Within DFT-LDA, AgLiB₂ in P6̄m2 (under 6 GPa pressure) is found to have a calculated energy band gap of 0.00 eV.
Within MACE-MPA-0 (machine-learned potential), RuCu4Al10 in R-3m (+2.4% biaxial strain in the (0001) plane, other dimensions held) is found to have a strain energy of 12.52 meV atom⁻¹ and a mean in-plane normal stress in the tension-positive convention of 4.785 GPa.
Al₈Zr in I4/mmm (in the ZrGa₈ lattice) was studied in DFT-LDA, where its DOS near EF (about ±0.2 eV) equals 0.494 states/eV per atom.
RbBrF₆ in R3̄ was studied in vdW-DF-C09, where its wavenumber of the lowest-lying optical phonon at the Brillouin zone centre (negative if imaginary) equals 82.21 cm^-1.
orthorhombic BiF₃ ((001) in-plane biaxial strain of -4.5%) was studied in DFT (PBE), where its strain energy equals 23.82 meV atom⁻¹ and its mean in-plane normal stress in the tension-positive convention equals -5.343 GPa.
Bi₂Mg₂Ba in P3̄m1 was studied in r2SCAN+D3(BJ), where its ΔEf equals -0.77 eV per atom.
Within DFT (PBEsol), NbHfCN in P3m1 (in the TaNbCN lattice) is found to have a DOS near EF (about ±0.2 eV) of 0.620 states/eV per atom and an average Fermi velocity of 3.176 10⁵ m/s.
Within PET-OMat-S (machine-learned potential), AlCu in R-3m is found to have a ΔEf of -0.13 eV per atom. Experimentally, AlCu (C2/m) has a formation enthalpy of -9.8 kcal/mol (298 K).